Simulation summary

thermal atomic layer deposition of molybdenum on molybdenum (110) by alternating exposures to first Mo((CH3)3CN)2(N(CH3)2)2 and then (CH3)3CNH2, doses: 10 Pa for 2 s then 100 Pa for 10 s, with 5 s purges by a mean-field microkinetic model on optB88-vdW//rev-vdW-DF2 (worse than guessing on published processes) (remark: this model missed its lab check; the model has no sink for the precursor's carbon, so any that stays limits growth; saturation is unsure, as dense layers rebuild the surface; no growth of Mo, with solid C favoured; that may be false, as this functional puts deposition too far uphill) => net Mo growth per cycle (100 °C) 0.00 atoms/nm², net Mo growth per cycle (200 °C) 0.00 atoms/nm², net Mo growth per cycle (300 °C) 0.00 atoms/nm², net Mo growth per cycle (400 °C) 0.00 atoms/nm²